Within r²SCAN, arsenopyrite-type RuAsS (absolute temperature 600 K) is found to have an a-axis lattice thermal conductivity of 16 W/m·K, a κL along b of 14 W/m·K and a lattice thermal conductivity along the c axis of 16 W/m·K. Fe2InSnO6 in P1 (absolute temperature 300 K) was studied in r2SCAN+U, where its κL equals 8.3 W/m·K, its isotopically pure lattice thermal conductivity equals 8.3 W/m·K, its phonon thermal conductivity for a grain size of 100 nm equals 4.9 W/m·K, its phonon thermal diffusivity Dph equals 2.9 mm²/s, its constant-volume volumetric heat capacity ρc_v equals 2.83 MJ/(m³ K) and its heat-capacity-weighted phonon–phonon linewidth in per cent of frequency equals 2.1. Within r²SCAN, MgHfN2 in I41/amd (absolute temperature 600 K) is found to have an a-axis lattice thermal conductivity of 6.9 W/m·K, a κL along b of 6.9 W/m·K and a lattice thermal conductivity along the c axis of 6.3 W/m·K. HfZr2Se6 in P-3m1 (absolute temperature 300 K) was studied in r2SCAN+rVV10, where its κL equals 7.1 W/m·K, its isotopically pure lattice thermal conductivity equals 7.2 W/m·K, its phonon thermal conductivity for a grain size of 100 nm equals 4.4 W/m·K, its phonon thermal diffusivity Dph equals 4.6 mm²/s, its constant-volume volumetric heat capacity ρc_v equals 1.55 MJ/(m³ K) and its heat-capacity-weighted phonon–phonon linewidth in per cent of frequency equals 2.2. Within r2SCAN+rVV10, SnGeS2 in Pmc21 (at 600 K) is found to have a κL of 1.3 W/m·K, an isotopically pure lattice thermal conductivity of 1.3 W/m·K, a phonon thermal conductivity for a grain size of 100 nm of 1.1 W/m·K, a phonon thermal diffusivity Dph of 0.71 mm²/s, a constant-volume volumetric heat capacity ρc_v of 1.80 MJ/(m³ K) and a heat-capacity-weighted phonon–phonon linewidth in per cent of frequency of 5.0. Within r²SCAN, MgGeAs2 in I-42d (absolute temperature 600 K) is found to have an a-axis lattice thermal conductivity of 6.9 W/m·K, a κL along b of 6.9 W/m·K and a lattice thermal conductivity along the c axis of 7.7 W/m·K. Within r2SCAN+rVV10, NaBaBi in P-62m (absolute temperature 600 K) is found to have an a-axis lattice thermal conductivity of 0.83 W/m·K, a κL along b of 0.83 W/m·K and a lattice thermal conductivity along the c axis of 1.1 W/m·K. Within r2SCAN+rVV10, AlGeS in R-3m (at 600 K) is found to have an a-axis lattice thermal conductivity of 15 W/m·K, a κL along b of 15 W/m·K and a lattice thermal conductivity along the c axis of 1.6 W/m·K. ZnPdGaO4 in C2/m (absolute temperature 300 K) was studied in r²SCAN, where its κL equals 8.4 W/m·K, its isotopically pure lattice thermal conductivity equals 8.5 W/m·K, its phonon thermal conductivity for a grain size of 100 nm equals 5.2 W/m·K, its phonon thermal diffusivity Dph equals 2.9 mm²/s, its constant-volume volumetric heat capacity ρc_v equals 2.96 MJ/(m³ K) and its heat-capacity-weighted phonon–phonon linewidth in per cent of frequency equals 2.9. Within r²SCAN, tetragonal Y2Ge2O7 (absolute temperature 600 K) is found to have an a-axis lattice thermal conductivity of 2.4 W/m·K, a κL along b of 2.4 W/m·K and a lattice thermal conductivity along the c axis of 2.7 W/m·K. YAM (Y4Al2O9) (absolute temperature 300 K) was studied in r²SCAN, where its κL equals 2.2 W/m·K, its isotopically pure lattice thermal conductivity equals 2.2 W/m·K, its phonon thermal conductivity for a grain size of 100 nm equals 1.8 W/m·K, its phonon thermal diffusivity Dph equals 0.96 mm²/s, its constant-volume volumetric heat capacity ρc_v equals 2.29 MJ/(m³ K) and its heat-capacity-weighted phonon–phonon linewidth in per cent of frequency equals 3.1. Within r²SCAN, ordered BeGeAs1.5P0.5 in C2 (absolute temperature 300 K) is found to have an a-axis lattice thermal conductivity of 40 W/m·K, a κL along b of 42 W/m·K and a lattice thermal conductivity along the c axis of 41 W/m·K. Within r2SCAN+U, BaNi2V2O8 in R-3 (absolute temperature 300 K) is found to have a κL of 3.6 W/m·K, an isotopically pure lattice thermal conductivity of 3.6 W/m·K, a phonon thermal conductivity for a grain size of 100 nm of 2.8 W/m·K, a phonon thermal diffusivity Dph of 1.5 mm²/s, a constant-volume volumetric heat capacity ρc_v of 2.46 MJ/(m³ K) and a heat-capacity-weighted phonon–phonon linewidth in per cent of frequency of 2.4. Within r2SCAN+rVV10, Sr2CaSe3 in Immm (absolute temperature 600 K) is found to have an a-axis lattice thermal conductivity of 4.3 W/m·K, a κL along b of 4.5 W/m·K and a lattice thermal conductivity along the c axis of 4.0 W/m·K. Eu2BN2Br in R-3m (absolute temperature 600 K) was studied in r²SCAN, where its κL equals 2.0 W/m·K, its isotopically pure lattice thermal conductivity equals 2.0 W/m·K, its phonon thermal conductivity for a grain size of 100 nm equals 1.7 W/m·K, its phonon thermal diffusivity Dph equals 1.1 mm²/s, its constant-volume volumetric heat capacity ρc_v equals 1.82 MJ/(m³ K) and its heat-capacity-weighted phonon–phonon linewidth in per cent of frequency equals 4.9. La2Ti2O5Se2 in C2/m (at 300 K) was studied in r²SCAN, where its κL equals 3.6 W/m·K, its isotopically pure lattice thermal conductivity equals 3.6 W/m·K, its phonon thermal conductivity for a grain size of 100 nm equals 2.7 W/m·K, its phonon thermal diffusivity Dph equals 1.7 mm²/s, its constant-volume volumetric heat capacity ρc_v equals 2.03 MJ/(m³ K) and its heat-capacity-weighted phonon–phonon linewidth in per cent of frequency equals 4.2.